DFT results

1. Al2VO4 (space group P4122): r2SCAN incompressibility 219 GPa
2. MnCrVS3 (space group P6322, No. 182): r²SCAN+rVV10 incompressibility 92 GPa